Simulation summary

With r2SCAN+rVV10, we obtain for the (010) surface of Na2Ir(OH)6 [P-1] (ending in H over O) an out-of-plane displacement of outer hydrogen atoms (positive away from the slab centre) of 0.33 Å.